Simulation summary

compound & symmetry & system & theory & remark & result \\
\hline
Mg$_{3}$MnN$_{3}$ & P$\bar{3}$ & neutral hydrogen at an interstitial site (H$_{\mathrm{i}}$), relative to the pure elements, supercell of 42 atoms & PET-OMat-S (machine-learned potential) & - & formation enthalpy 0.30 eV \\
Y$_{2}$Ni$_{2}$Te(11$\bar{2}$0) surface & P$\bar{6}$m2 & 4.0-Å-thick slab & HSE03 & doubtful: it includes the strain energy of another functional's geometry & surface energy γ 1.05 J/m² \\